Simulation summary

Task: estimate the DFT-r2SCAN result for Ba2LaSc2NbO9 (P321) (no spin).
Answer: atomic volume 14 Å3/atom